Task: estimate the r2SCAN+SOC result for the Sn_Ga defect in TaV2Ga (P4/mmm) (doped with 25% tin).
Answer: density of states within about 0.4 eV of the Fermi level 0.831 states/eV per atom

Task: estimate the rev-vdW-DF2 result for a 2D form of ordered GeS0.5Se0.5 (Pmc2_1) (thickness 1 layer).
Answer: cleavage energy 0.50 J/m2

Q: What does PET-OMAD-S (machine-learned potential) give for YCu2Si2 (I4/mmm)?
A: The volume is 15.3 Å³/atom.

Q: What does HSE12 give for KLi2SbSe4 (I-42m)?
A: The calculated smallest direct gap is 2.672 eV.

Q: What does BLYP give for TiMnCo4 (F-43m)?
A: The density of states within about 0.4 eV of the Fermi level is 1.192 states/eV per atom, the spin polarisation near the Fermi level is -38.28 % and the largest spin moment on one atom is 3.299 μB.

Q: What does DFT (r2SCAN) give for CaMgLa4Zn6 (I4/mmm)?
A: The density of states within about 0.4 eV of the Fermi level is 0.756 states/eV per atom and the energy of mixing from CaLa2Zn3 and MgLa2Zn3 in the P4/mmm structure is -5.313 meV/atom.

Task: estimate the MACE-MPA-0 (machine-learned potential) result for La substituting for Ba in BaSi2 (R-3m) (1 in 8).
Answer: substitution energy -0.41 eV

Q: What does HSE12+SOC give for the (11-20) Na2ThF6 surface (P-31m) (11.3 Å thin film)?
A: The calculated band gap is 8.75 eV.